Simulation summary

amorphous indium-gallium oxide (1:2 In:Ga), Ga atom (bonded to 5 O; 2.11 Å from the defect) at an O vacancy (charge +2; the missing O was bonded to 2 In and 1 Ga; nearest metals Ga at 2.1 Å, In at 2.2 Å, In at 2.4 Å, Ga at 2.9 Å and Ga at 3.4 Å) by HSE06 on r²SCAN geometries (remark: such values missed their lab check; a learned potential made the glass; the sign means little, as η is near 1) -> nuclear quadrupole coupling constant C_Q of ⁷¹Ga 7.1 MHz